Cs2V4O9 (space group I-42d), neutral O vacancy, O-rich | r2SCAN | E_form: 5.00 eV
As2TeSe2 (space group P21/c) | HSE06 | calculated smallest valence-to-conduction band separation at the same k-point: 1.85 eV
N₄Sc₃Ta (space group P6₃/mmc) | the RPA on formation and cohesion (on r2SCAN's orbitals) | random-phase-approximation (RPA) formation energy: -1.93 eV/atom | cohesive energy E_coh from ACFDT-RPA: 6.80 eV/atom
GaLi₂Ni (space group F4̄3m) | r2SCAN | magnetic moment per atom: 0.00 μB per atom
AlHf₂Si₂(210) (space group P4/mbm) | r2SCAN | electron work function: 4.28 eV
I₈La₂Sn (space group C2/m) | r2SCAN+rVV10 | bulk modulus B: 17 GPa
KNaS₂ (space group P6̄2m) | r2SCAN+rVV10 | formation energy: -1.04 eV/atom
La2O2(SO4) (space group C2/c) | HSE06 | atomic volume: 13.8 Å^3/atom